Calculated properties

[HSE06+D3] SbSe2 (space group C2, #5): mean Sb-site bond distance (CN = 3) = 2.763 Å
[rev-vdW-DF2] Sb2Se5 (space group C2/m, #12): mean Sb-site bond distance (CN = 3) = 2.645 Å
[r²SCAN] Au2AgK2FrSb2 (space group C2/m, #12): mean Sb-site bond distance (CN = 3) = 2.686 Å
[r²SCAN] Sb2RuFeO6 (space group Cm, #8): mean Sb-site bond distance (CN = 3) = 2.036 Å